DFT results

Task: estimate the HSE06 (relaxed in HSE06) result for V_O defect in amorphous In-Ga-Zn oxide, In/Ga/Zn = 5/1/3 (168-atom supercell, sample 1, E_F at the CBM, referenced to ½O2) (remark: a learned potential made the glass; not checked against measurements; a lower path may be missing).
Answer: ΔE_f(min) + ΔE_m(long-range) for charge state +2 2.70 eV

Task: estimate the HSE06 result for V_O in a-In-Ga-O (In:Ga = 1:1) (180-atom supercell, sample 1, E_F at the CBM, referenced to ½O2) (remark: a learned potential made the glass; not checked against measurements).
Answer: ΔE_f(min) + ΔE_m(long-range) for charge state +2 3.06 eV

Q: What does DD-PBE0 give for oxygen vacancy, low-density amorphous InGaZnO4, 5.24 g/cc (mean over samples, Fermi level at the conduction band minimum, against ½O2) (remark: a learned potential made the glass; not checked against measurements)?
A: The ΔE_f(min) + ΔE_m(long-range) for charge state +2 is 5.19 eV.

Task: estimate the HSE06 result for V_O in a-Ga-Zn-O (Ga:Zn = 2:1) (168-atom supercell, sample 2, E_F at the CBM, referenced to ½O2) (remark: a learned potential made the glass; not checked against measurements).
Answer: ΔE_f(min) + ΔE_m(long-range) for charge state +2 5.07 eV

Task: estimate the HISS result for interstitial H in amorphous Ga-Zn-O with an Ga/Zn atomic ratio of 5/1 (174-atom supercell, sample 3, E_F at the CBM, referenced to ½H2) (remark: a learned potential made the glass; the activation energy is too high, to judge by measurements).
Answer: ΔE_f(min) + ΔE_m(long-range) for charge state +1 1.57 eV

Q: What does HSE06 give for interstitial H in amorphous In-Ga-Zn oxide (In:Ga:Zn = 10:1:1) (177-atom sample no. 3, Fermi level at the conduction band minimum, against ½H2) (remark: a learned potential made the glass; the activation energy is too high, to judge by measurements)?
A: The ΔE_f(min) + ΔE_m(long-range) for charge state +1 is -0.29 eV.

Task: estimate the HSE06 result for V_O in a-In-Zn-O (In:Zn = 1:5) (150-atom supercell, sample 1, E_F at the CBM, referenced to ½O2) (remark: a learned potential made the glass; not checked against measurements; corrected for the glass's own relaxation).
Answer: ΔE_f(min) + ΔE_m(long-range) for charge state +2 2.97 eV

Task: estimate the DD-PBE0 result for V_O defect in amorphous In-Ga-Zn oxide, In/Ga/Zn = 2/1/2 (mean over samples, Fermi level at the conduction band minimum, against ½O2) (remark: a learned potential made the glass; not checked against measurements).
Answer: ΔE_f(min) + ΔE_m(long-range) for charge state +2 3.90 eV